Mo3 Nb4 Ti1 [R$\bar{3}$m], (10$\bar{1}$1) surface plane
functional: PBEsol
workfunction: 3.66 eV

Mo3 Nd2 O12 [C2/c]
functional: HSE06
remark: 4f levels left out
computed energy gap: 5.13 eV

TmMg3Au2 [Pmc21], (010) surface
functional: r2SCAN
specific surface energy: 0.94 J/m^2

TaW3 [Fm-3m]
functional: revTPSS
crystallographic density D$_{x}$: 18.97 g/cm3
N(E$_{F}$): 0.42 per eV per atom

Ga1 Hg1 Sb1 Te1 [R3m], (10$\bar{1}$1) surface plane
functional: r²SCAN+rVV10
specific surface energy: 0.54 J/m^2

As1 Sb1 Se3 [Pnma]
functional: r²SCAN+rVV10
magnetization M: 0.00 μB/atom

LuZrN2 [R-3m]
functional: the Boltzmann equation for a metal (on r²SCAN's electron-phonon coupling, with PBEsol's spin-orbit correction)
conduction-electron mean free path at 300 K calculated with r2SCAN plus any correction for spin-orbit interaction: 8.1 nm
phonon-limited electrical resistivity at 300 K (r2SCAN, including any spin-orbit correction): 14.24 uOhm cm
r2SCAN resistivity of a square wire of width 8 nm at 300 K, including any spin-orbit correction: 28.8 uOhm cm
Drude relaxation time at 300 K (r2SCAN, with any spin-orbit correction): 8.5 fs
ratio of worst-direction to best-direction resistivity in r2SCAN, after any SOC correction: 1.01
r2SCAN electron-phonon resistivity at 300 K in the lowest-resistivity direction, including any SOC correction: 14.12 uOhm cm

Ba1 Gd2 O4 [Pnma]
functional: Boltzmann equation in r²SCAN
relative coherence contribution to the lattice thermal conductivity at 300 K (BTE, r2SCAN): 8.60 %
average frequency-normalised phonon linewidth at 300 K (Boltzmann transport, r2SCAN): 2.63 %